Simulation summary

clean (110) surface of tungsten, HfCl4 adsorbed on a full inhibitor layer of hexanethiol (bound by HexSH → C6H13S* + ½ H2; 6.1 per nm²), 1.48 nm² cell by r2SCAN+rVV10 (remark: not checked against measurements) => adsorption energy for molecular (undissociated) adsorption, negative if favourable -0.27 eV
cubic boron nitride, substitutional Ru impurity at the B site, charge +1 by PBEsol (partly with r2SCAN force constants) + T-matrix (remark: not checked against measurements; the defect's scattering is probably a little low; a weak resonance can come from the cell's size; from a small supercell, whose images affect the defect strongly) => resonant frequency of phonon–defect scattering 4.8 THz
gaseous CuI2, name: copper diiodide by PBE0-D3(BJ)//ωB97X-D3(BJ) (remark: the double hybrid and the other functionals disagree; includes a large, rough spin-orbit shift) => vertical IE 8.96 eV
pristine ruthenium (0001) substrate, C atom (bonded to 3 H and N; one of 4 alike) of intact adsorbed SiMe2(NMe2)2, coverage 0.99 per nm² by r2SCAN+rVV10 => length of the shortest carbon–hydrogen bond 1.09 Å, longest C-H bond distance 1.10 Å, C–N bond length 1.48 Å, height relative to the topmost heavy atom of the surface before adsorption 2.8 Å
an adlayer of CH on Ni-terminated δ-Ni2Si(100) (axes b < a < c), 1.05 nm² cell by rev-vdW-DF2 (remark: not checked against measurements) => E_form per adsorbate (mean, 1.0 nm⁻², reference states CH4(g), H2(g)) 1.55 eV, E_form per adsorbate (mean, 3.8 nm⁻², reference states CH4(g), H2(g)) 1.74 eV, E_form per adsorbate (mean, 5.7 nm⁻², reference states CH4(g), H2(g)) 1.85 eV, E_form per adsorbate (mean, 7.6 nm⁻², reference states CH4(g), H2(g)) 1.93 eV
the gas-phase dissociative electron attachment e⁻ + HfBr3 → HfBr2 + Br⁻ by B2GP-PLYP-D3(BJ)//ωB97X-D3(BJ) (remark: not checked against measurements) => thermochemical reaction threshold ΔE(0 K) 1.32 eV
the reaction CH2OH* → CHOH* + H* on Si-terminated hexagonal MoSi2(10-11) by RPBE//rev-vdW-DF2 (remark: not checked against measurements; the surface itself rearranges) => Δ_rE for separately adsorbed species -0.05 eV
amorphous SiO2 with 4.1 OH per nm², band of the rock of CH3 bonded to Si (2 modes per cell) at the reacting site after the step O-H* + SiMe2(NMe2)2 → O-SiMe(NMe2)2* + CH4, 1.5 nm² cell by rev-vdW-DF2 (remark: not checked against measurements; one small patch, and a learned potential made the glass; the product may have lower forms) => I_IR per cell (E ⊥ surface) 13 km/mol
one Ne atom on free-standing pristine monolayer 1H-MoS2, at the transition state for passing through by r2SCAN+rVV10 => harmonic frequency of the adsorbate's highest mode (frozen substrate) 517 cm^-1, 2nd highest harmonic vibrational frequency of the guest (sheet fixed) 509 cm^-1, real wavenumber along the path with the sheet held still 222 cm-1
elemental silicon (space group Fd-3m), vanadium impurity on a silicon site at a pure-edge Lomer dislocation, Burgers vector 1/2⟨110⟩, line along ⟨110⟩, glide plane (001), core structure: 5/7 ring, one defect per 15.4 Å of line by dielectric-dependent r2SCAN hybrid on r2SCAN geometries (remark: the same calculation in r2SCAN missed its lab check; the crystal between the cell's cores is strongly sheared) => segregation energy to the dislocation for charge state -1, sign chosen so that positive means attraction 1.24 eV
a-In-Ga-O (cation ratio In:Ga = 1:5), Ga atom (with a share of the trapped electrons; neighbours O at 1.89, 1.91 and 2.02 Å; nearest metal Ga at 2.43 Å; 3.52 Å from the defect) at interstitial H (charge -1; as a hydroxyl; nearest metals Ga at 2.5 Å, In at 2.6 Å, Ga at 2.7 Å, Ga at 3.0 Å and Ga at 3.1 Å) by r2SCAN ΔSCF (remark: not checked against measurements; a learned potential made the glass; metals trap two of the electrons, and in HSE06 such forms are almost never as stable as charge +1; without the cell's charged background, about 0.2 eV higher per unit of positive charge) => gallium 2p core-level binding energy minus its mean value in the film without defects -0.67 eV
CHCHC(CHC)CHC* + O* → CCHC(CHC)CHC* + OH* on Ni(111) by r2SCAN+rVV10//rev-vdW-DF2 (remark: the same calculation in rev-vdW-DF2 missed its lab check) => E_TS − E_IS, with the reactants adsorbed separately as the initial state 1.26 eV
β-trisilicon tetranitride (space group P63/m), complex of a N vacancy and a substitutional Al impurity at the Si site, charge +1, spin 1/2, on the N site with 3 Si at a mean 1.73 Å, about Cs symmetry, nucleus: Al with 3 N at 1.77 Å, part of the defect, 3.46 Å from the atom with the most spin by r2SCAN on HSE06 geometries (remark: this charge is never the stable one; the isotropic part lacks core polarization) => isotropic ²⁷Al HFCC 13.5 MHz, ²⁷Al anisotropic hyperfine constant b (A∥ = a + 2b) 3.72 MHz
Σ3(110)/(114)[1-10] asymmetric tilt boundary of body-centered cubic iron by r²SCAN (remark: r2SCAN probably overstates its magnetism; a lower structure may exist) => minimum Fe-Fe separation 2.36 Å
ordered Hf0.5Zr0.5O2 (space group Pc), complex of an O vacancy and a substitutional F impurity at the O site, polar orthorhombic phase, Hf and Zr in alternate (001) planes, charge -3, on the O site with 2 Hf at 2.04 to 2.13 Å and 1 Zr at 2.17 Å and the O site with 2 Zr at 2.04 to 2.16 Å and 1 Hf at 2.13 Å, atom: Zr with 5 O at 2.21 to 2.75 Å, 1 F at 2.23 Å and 1 Zr at 3.04 Å, 1.7 Å from the defect by HSE06 ΔSCF on r2SCAN geometries (remark: such values missed their lab check, which had only other elements) => Zr 3d binding energy shift with respect to the pristine bulk -3.86 eV
t-ZrO2:Fe (P42/nmc) with 6.25% Fe on the cation sublattice and 1.56% charge-compensating V_O on the O sublattice, stress-free, one quasi-random Zr30Fe2O63 cell by LDA (remark: not checked against measurements) => theoretical energy band gap (counting any defect levels) 0.98 eV
SiH(NMe2)3 adsorbed on bare Cu2O(111), coverage 0.81 per nm², reacted: split into SiC6H18N3 (on Cu and O) and OH (with O from the surface, unbound), 1 Si-H bond opened by r2SCAN+rVV10 (remark: not checked against measurements; other products may be lower) => energy of reactive adsorption from the gas phase, negative for exothermic adsorption -2.85 eV
dissociative electron ionisation of isolated Rh(C2H4) (products: Rh⁺, C2H4, 2 e⁻) by B2GP-PLYP-D3(BJ)//ωB97X-D3(BJ) (remark: not checked against measurements; an atom's spin-orbit lowering may be too small) => thermochemical reaction threshold ΔE(0 K) 9.27 eV
wurtzite-structure GaN containing 8.33 at.% zinc and 8.33 at.% hafnium relative to total cations, (0001) film at -2% biaxial strain, one quasi-random Ga40Zn4Hf4N48 cell, single domain by r²SCAN (remark: not checked against measurements) => piezoelectric tensor element e33 0.72 C/m2, piezoelectric tensor element e31 -0.64 C/m2, piezoelectric tensor element e15 -0.38 C/m2, e31,f -0.86 C/m2
Ge(111):Cl with one Cl per top Ge, etch step (*Ge)2GeCl2 + HCl(g) → (*Ge)GeCl3 + *GeH (HCl breaking the Ge-Ge back bond; once the site has reacted with 1 HCl), 1.25 nm² cell by RPBE//r2SCAN+rVV10 (remark: not checked against measurements; includes the strain of a crowded layer; other bonds change too; the product isn't quite the equation's) => ΔE from the separated reactants to the product -0.55 eV
the gas-phase dissociative electron attachment e⁻ + PCl2(OEt) → PCl(OEt) + Cl⁻ by B2GP-PLYP-D3(BJ)//ωB97X-D3(BJ) (remark: not checked against measurements) => thermochemical reaction threshold ΔE(0 K) -0.01 eV
non-crystalline In–Ga–Zn oxide with [In]:[Ga]:[Zn] = 3:1:1, O atom (bonded to 2 In, 1 Ga and 1 Zn at 1.91 to 2.32 Å), defect-free, quenched sample 1 by LAK on r2SCAN geometries (remark: such values missed their lab check; a learned potential made the glass) => NQCC C_Q for ¹⁷O 2.53 MHz
OH adsorbed on the Rh (211) facet by rev-vdW-DF2 => Bader charge on the adsorbate (net) -0.42 e, ΔWF on adsorption, 1.07 nm² per adsorbate 0.01 eV, largest harmonic frequency of the adsorbed species 3599 cm^-1
clean GaAs (110), reaction SiH4(g) → SiH3* + H* (dissociative adsorption; SiH3 goes to the As atom and H to the Ga atom) at two top atoms that surface each other across a trough (bare Ga and bare As), 1.35 nm² cell by transition-state theory on ωB97M-V//r2SCAN+rVV10 (remark: r2SCAN+rVV10 missed its lab check on barriers) => log10 of the number of barrier crossings per second per free site from the gas at 1 Torr, 400 °C -0.5, log10 of the number of barrier crossings per second per free site from the gas at 1 Torr, 550 °C 0.0, log10 of the number of barrier crossings per second per free site from the gas at 1 Torr, 700 °C 0.3, log k (base 10, s⁻¹) referenced to the adsorbed state, T = 400 °C 6.2, log k (base 10, s⁻¹) referenced to the adsorbed state, T = 550 °C 7.1, log k (base 10, s⁻¹) referenced to the adsorbed state, T = 700 °C 7.7